reidite (ZrSiO4) in I4_1/a by HSE06 hybrid DFT → calculated Eg (direct) 6.08 eV
monoclinic Al2Si2O7 in C2/c by HSE06 hybrid DFT → calculated Eg (direct) 7.19 eV